| formula | system | theory | remark | transition-state energy referenced to the vapour-phase reactant [eV] |
|---|---|---|---|---|
| loss of one H atom from adsorbed NH3 to the Mo(110) surface, leaving NH2* and H*, at an iodine precoverage of 6.2 atoms per nm² | surface cell area 1.12 nm² | rev-vdW-DF2 | this method missed its lab check on clean surfaces' barriers; any barrier to entering the layer is left out | 0.12 |
| reaction Rh(C2H4)2(Cp)* → Rh(cyclo[CCHCHCHCH])(C2H4)2* + H* on Rh(211) precovered with 7.3 CO per nm² | surface cell area 1.78 nm² | rev-vdW-DF2 | this method missed its lab check on clean surfaces' barriers | -1.12 |